Simulation summary

We ran DFT-PBEsol on Al₂NiTa in I4/mmm and found that its formation energy per atom is -0.1 eV/atom.
When 1T-tin diselenide in P3̄m1 is calculated with DFT (LDA), the formation energy per atom is -0.4 eV/atom. Measurements on SnSe2 (P-3m1) find a formation enthalpy of -0.4308 eV/atom (298 K).
We ran PBE+U on VSr₂Ge₂O₈ in P4bm and found that its formation energy per atom is -2.6 eV/atom.
We ran RPBE on Ru₂Mo in Fd3̄m (remark: doubtful: it includes the strain energy of another functional's geometry) and found that its formation energy per atom is 0.3 eV/atom.